Calculated properties

We ran a mean-field microkinetic model on r2SCAN+rVV10//rev-vdW-DF2 (worse than guessing on published processes) on Cu(111) substrate under thermal ALD of Cu (Cu(dmap)2 dose, then SiH(CH₃)₃) (doses: 10 Pa for 2 s then 100 Pa for 10 s, with 5 s purges, dmap: 1-dimethylamino-2-propoxide) (remark: this model missed its lab check; depends on steps whose barriers are unknown; deposition by the precursor itself is probably false at low temperatures; the precursor already loosens a ligand as it lands; the model has no sink for the precursor's carbon, so any that stays limits growth; unlimited, CVD-like growth from an endless supply of gas) and found that its net Cu deposition per ALD cycle at 100 °C is 320 atoms/nm² and its net Cu deposition per ALD cycle at 200 °C is 5400 atoms/nm².